CsAl5S8 (cesium aluminum sulfide) (No. 119) by r²SCAN => ΔE_f -1.3 eV per atom
intermetallic TlIn2Pb (No. 123) by r2SCAN+rVV10 => ΔE_f 0.0 eV per atom
BaZn2Sb2 (barium zinc antimonide) (No. 62) by r²SCAN => ΔE_f -0.7 eV per atom
intermetallic Sc2CoGa2Al10 (No. 123) by PBEsol => ΔE_f -0.4 eV per atom
HfTiAl5Si (Pmm2) by r²SCAN => ΔE_f -0.4 eV per atom
CaDy3Ni6P6O2 (No. 51) by r²SCAN => ΔE_f -1.5 eV per atom
ZrW3O8 (Pm-3m) by r2SCAN+U => ΔE_f -2.4 eV per atom
Ba2Ta5O9 (barium tantalum oxide) (No. 123) by r²SCAN => ΔE_f -2.8 eV per atom